Computed values

LuCu7O12 (Im-3) was studied in r²SCAN+U, where its density equals 7.13 g/cc, its energy relative to competing phases equals 134 meV per atom and its electronic DOS g(EF) equals 0.12 per eV per atom.
Within r²SCAN, ScPd2B (P6222) is found to have a density of 7.50 g/cc, an energy relative to competing phases of 151 meV per atom, a cohesive energy of 5.27 eV per atom and an electronic DOS g(EF) of 0.19 per eV per atom.